Calculated properties

Y3Zn2Ga (space group P4/mmm), (110) surface, 7.5 Å film by DFT-HSE06 -> computed E_gap 0.00 eV
Ti₃WAl₂C₂ (space group P3m1) by MACE-MPA-0 (machine-learned potential) -> G_Hill 107.4 GPa, Hill Young's modulus EH 266.8 GPa, stiffness matrix element C11 318.1 GPa, stiffness matrix element C12 120.0 GPa, stiffness matrix element C13 93.56 GPa, stiffness matrix element C33 304.4 GPa
HfZr3MoC5 (space group R3m), F substituting for C (site 3 of 5), 1 in 15 by DFT-r2SCAN -> unit cell dimension a 3.284 Å, unit-cell edge length c 39.85 Å, mean dopant-site bond length (CN = 6) 2.494 Å, per-atom volume change ΔV/V0 0.723 %
RuCo₂Ni₃Al₆ (space group I4mm) by GAM -> electronic density of states near the Fermi level (within about 0.4 eV) 0.456 states/eV per atom, degree of spin polarisation around EF -7.98 %, max. atomic spin moment ms 0.825 Bohr magnetons
Co2Ag2Cu3 (space group Cm) by BLYP -> electronic density of states near the Fermi level (within about 0.4 eV) 0.717 states/eV per atom, degree of spin polarisation around EF -57.19 %, max. atomic spin moment ms 1.562 Bohr magnetons
Cs₄Li₃AgTi₂Te₈ (space group C2) by DFT (LDA) (remark: doubtful: it includes the strain energy of another functional's geometry) -> formation energy per atom -0.94 eV atom⁻¹
Ti₂SiAsTe₂ (space group P4̄m2), two-dimensional (2D) nanosheet, 3 layers thick by HSE06+D3(BJ) -> computed E_gap 0.00 eV
CaCoNiGe2 (space group I-4m2), (100) surface, 7.9 Å film by r2SCAN+rVV10 -> magnetic moment per atom 0.21 μB per atom
ZrPtIn (space group F4̄3m), neutral platinum-on-indium antisite defect (Pt_In), supercell size: 24 atoms by DFT-HSE06 -> electronic density of states near the Fermi level (within about 0.4 eV) 0.942 states/eV per atom
TeP2O6F2 (space group P-3) by HSE06+D3 -> computed E_gap 5.14 eV
CuSnSb (space group P3m1), (11-20) surface, 8.1 Å film by DFT-HSE06 -> electronic density of states near the Fermi level (within about 0.2 eV) 0.482 states/eV per atom
triclinic CaSi₂O₅, indium-for-silicon substitution (In_Si) (site 5 of 5), site fraction 1/8 by SCAN+rVV10 -> total magnetization of the cell 1 Bohr magnetons, max. atomic spin moment ms 0.528 Bohr magnetons
Mg₂In₃ (space group R3̄m) by DFT-PBEsol (remark: doubtful: it relaxed to a cell whose proportions differ from the given one's by over 8%) -> electronic density of states near the Fermi level (within about 0.4 eV) 0.392 states/eV per atom
FeCo₂Ge₂ (space group Pmma), rhodium-for-cobalt substitution (Rh_Co) (11-fold site), site fraction 1/12 by DFT-PBEsol (remark: doubtful: it relaxed to a cell whose proportions differ from the given one's by over 8%) -> substitution energy 0.02 eV
Zr₄N (space group Pm3̄m), sulfur-for-nitrogen substitution (S_N), site fraction 1/8 by SevenNet-0 (machine-learned potential) -> substitution energy 1.84 eV
TiTaMoRu (space group F4̄3m), tungsten-for-molybdenum substitution (W_Mo), site fraction 1/8 by HSEsol -> electronic density of states near the Fermi level (within about 0.4 eV) 0.578 states/eV per atom
Ta2Si (space group Pnma), (100) surface, 10.1 Å film by HSE12s -> computed E_gap 0.00 eV [experimental value: bulk Ta2Si (I4/mcm): band gap 0 eV (metallic, no gap)]
HfGe₃O₈ (space group C2/m), silicon-for-germanium substitution (Si_Ge) (site 2 of 2), site fraction 1/9 by PET-OMat-S (machine-learned potential) -> substitution energy -2.70 eV
Ti₄BTe₂ (space group I4/m), neutral interstitial boron (Bᵢ), 28-atom simulation cell, with respect to the elemental phases by mBEEF (remark: doubtful: it includes the strain energy of another functional's geometry) -> defect formation energy 0.09 eV
BaCaZnBi₂(100) (space group Cmc2₁), film thickness 7.1 Å by DFT (LDA) -> computed E_gap 0.27 eV
Sr₂ZnGeN(010) (space group P2₁/m), film thickness 5.6 Å by DFT-HSE06 -> computed E_gap 0.00 eV
CrPtNi₃(010) (space group C2/m), film thickness 5.4 Å by DFT-PBEsol -> electronic density of states near the Fermi level (within about 0.2 eV) 1.720 states/eV per atom
ThBrCl (space group P2₁/m), two-dimensional (2D) nanosheet, 2 layers thick by rev-vdW-DF2 -> electronic density of states near the Fermi level (within about 0.2 eV) 0.478 states/eV per atom
Pb₂Cd₂SnSe₅ (space group C2/m), neutral hydrogen at an interstitial site (Hᵢ), 30-atom simulation cell, with respect to the elemental phases by WC (remark: doubtful: it includes the strain energy of another functional's geometry) -> defect formation energy 1.16 eV